First-principles data

compound, symmetry, theory, electronic density of states near the Fermi level (within about 0.4 eV) [states/eV per atom]
Ba₅Au₂Ga, No. 69, DFT-PBEsol, 1.040